Yb3PbO (space group Pm-3m) / HSE06 + SOC / undoped carriers of each sign (300 K): 1.1e+18 per cm³ / undoped carriers of each sign (600 K): 1.3e+19 per cm³ / undoped carriers of each sign (900 K): 3.7e+19 per cm³